a single Ru adatom on Ti(0001) under 3% of biaxial tension | DFT (PBEsol) | nearest-neighbour distance to Ti at the preferred adsorption site 2.32 angstrom | h$_{ad}$ at the global-minimum site (zero at the clean surface's outermost atom) 1.53 angstrom | adatom local spin magnetic moment, magnitude, by Hirshfeld analysis at the energetically most favorable site 0.01 μ_B